Computed values

Calculations on the reaction O-AlBr2* + H2O → O-AlBr(OH)* + HBr (co-reactant's ligand exchange; following O-H* + AlBr3 → O-AlBr2* + HBr; the grafted Al is bonded to one O and one OH of the surface) on SiO₂(101) (α-cristobalite, 4.9 single silanols/nm²) (1.63 nm² surface cell) with r2SCAN+rVV10 (remark: this method missed its lab check on barriers; a higher saddle may lie on the way; a lower path may exist; the products lie above the transition state; the saddle covers only part of the step) yield an activation energy Ea measured from the adsorbed state of 1.14 eV, a barrier height measured from the separated reactants of 0.04 eV and an overall energy barrier including desorption (largest rise from any state to a subsequent one) of 1.65 eV.
With HSE06-D3(BJ)//r2SCAN+rVV10 with a ωB97M-V cluster correction, we obtain for the reaction SnH3* + H* → SnH2* + H2(g) (elimination from an adsorbed fragment; the group's H leaves with the other site's H) at two bonded surface atoms (Ge-SnH3 and Ge-H) on otherwise H-passivated Ge(110) surface (surface cell area 1.36 nm²) (remark: not checked against measurements) a reaction barrier of 1.84 eV and a reverse activation barrier measured from the adsorbed final state of 0.53 eV.
With RPBE//r2SCAN+rVV10, we obtain for the etch step (*Ge)2(*SiH)Ge(OH) + H2O(g) + H2O(g) → (*Ge)(*SiH)Ge(OH)2 + *GeH + H2O(g) (H2O breaking the Ge-Ge back bond, with a second H2O as the proton's relay) on Si0.5Ge0.5(100)-(2×1), with one H on each dimer atom (1.22 nm² cell) (remark: r2SCAN+rVV10 missed its lab check on barriers; one random arrangement of the alloy) an Ea (from the adsorbed state) of 1.88 eV, an energy of the transition state with respect to the infinitely separated reactants of 1.78 eV and an E(TS) − E(adsorbed products) of 0.99 eV.
Calculations on the reaction N-SiH(NMe2)2* + N → N-Si(NMe2)2* + NH (hydrogen abstraction by a radical; following N-H* + SiH(NMe2)3 → N-SiH(NMe2)2* + HNMe2; the grafted Si is bonded to one NH of the surface) on (0001) surface of β-Si₃N₄ covered with NH₂ (6.0 nm⁻²) and NH (6.0 nm⁻²) (1.50 nm² surface cell) with HSE06-D3(BJ)//r2SCAN+rVV10 (remark: not checked against measurements) yield an activation energy Ea measured from the adsorbed state of 0.48 eV, a barrier height measured from the separated reactants of 0.39 eV, an E(TS) − E(adsorbed products) of 0.20 eV and an overall energy barrier including desorption (largest rise from any state to a subsequent one) of 0.50 eV.
Calculations on the reaction Sb(CH3)3(g) → Sb(CH3)2* + CH3* (dissociative adsorption; Sb(CH3)2 goes to the Si rest atom and CH3 to the Si adatom) at an adatom and the nearest rest atom (bare Si and bare Si) on clean silicon (111) surface with a 2×2 array of adatoms (surface cell area 1.54 nm²) with rev-vdW-DF2//r2SCAN+rVV10 (remark: r2SCAN+rVV10 missed its lab check on barriers; a spin crossing wasn't calculated; the path was followed in a higher electronic state; the surface has already gained unpaired spins) yield an Ea from the adsorbed state of 0.79 eV.
Calculations on the ligand transfer F* + Ga(NMe2)3 → NMe2* + GaF(NMe2)2, which hands NMe2 to a top Al atom (originally bonded to 2 O and 2 F) on F-terminated α-Al₂O₃(0001) (10.2 F/nm²) (surface unit cell of 1.37 nm²) with RPBE//r2SCAN+rVV10 (remark: r2SCAN+rVV10 missed its lab check on barriers; a higher saddle may lie on the way; a lower path may exist; the saddle may be that of another motion; the starting site has a lower form) yield an Ea from the adsorbed state of 1.12 eV, an ETS − E_separated reactants of 0.98 eV, a reverse reaction barrier with the products still adsorbed of 1.20 eV and an overall barrier including desorption (largest rise from any state to a later one) of 1.12 eV.
With r2SCAN+rVV10, we obtain for the reaction H2S → SH* + H* (dissociative adsorption) on bare monoclinic HfO2(-111) (1.31 nm² cell) (remark: this method missed its lab check on barriers) an activation energy Ea measured from the adsorbed state of 0.01 eV, a barrier height measured from the separated reactants of -0.92 eV and a reverse activation energy of 0.44 eV.